When La2Au3Zn4Ge (P-4m2) is calculated with DFT-r2SCAN, the colour parameter L* is 82, the a* is 0.00, the colour coordinate b* is 4 and the C*ab is 4.

When YRu₃Si₂ (P6/mmm) is calculated with DFT-r2SCAN, the colour parameter L* is 78, the a* is 0.00, the colour coordinate b* is 11 and the C*ab is 11.

When Ba3AuAl4 (Pmmn) is calculated with DFT-r2SCAN, the colour parameter L* is 76, the a* is 1, the colour coordinate b* is 2 and the C*ab is 2.

When AlB2-type tantalum diboride is calculated with DFT-r2SCAN, the colour parameter L* is 86, the a* is 1, the colour coordinate b* is 0.00 and the C*ab is 1.

We ran DFT-r2SCAN on Sr3Pd2Zn4 (C2/m) and found that its colour parameter L* is 83, its a* is -3, its colour coordinate b* is 6 and its C*ab is 6.

We ran DFT-r2SCAN on Hf₂Zr₃TaN₆ (C2/m) and found that its colour parameter L* is 96, its a* is -1, its colour coordinate b* is 6 and its C*ab is 6.

We ran r2SCAN+rVV10 on YZrTe₄ (P2/m) and found that its colour parameter L* is 69, its a* is -2, its colour coordinate b* is 10 and its C*ab is 11.

We ran DFT-r2SCAN on Hf₂Zn₃Al (Fmmm) and found that its colour parameter L* is 74, its a* is 1, its colour coordinate b* is 4 and its C*ab is 4.

We ran DFT-r2SCAN on EuPt₄Ag (F4̄3m) and found that its colour parameter L* is 80, its a* is 4, its colour coordinate b* is 4 and its C*ab is 6.

When Mg₄AgGa₂ (Cmmm) is calculated with DFT-r2SCAN, the colour parameter L* is 88, the a* is -4, the colour coordinate b* is 0.00 and the C*ab is 4.

When ScRu₂RhC (P4/mmm) is calculated with DFT-r2SCAN, the colour parameter L* is 77, the a* is -2, the colour coordinate b* is -1 and the C*ab is 2.

When Sr₃CaPd (C2/m) is calculated with DFT-r2SCAN, the colour parameter L* is 85, the a* is -2, the colour coordinate b* is 11 and the C*ab is 11.

When La₂Pd₄PtSn₃ (P4̄m2) is calculated with DFT-r2SCAN, the colour parameter L* is 77, the a* is -2, the colour coordinate b* is 7 and the C*ab is 8.

We ran DFT-r2SCAN on Cu₄AgAl₃ (Pmma) and found that its colour parameter L* is 82, its a* is -2, its colour coordinate b* is -2 and its C*ab is 3.

When CrMnNi₄Sn₂ (R3̄m) is calculated with DFT-r2SCAN, the colour parameter L* is 74, the a* is -1, the colour coordinate b* is 13 and the C*ab is 13.

When Sc₂SeBr₂ (R3̄m) is calculated with r2SCAN+rVV10, the colour parameter L* is 77, the a* is -27, the colour coordinate b* is 53 and the C*ab is 59.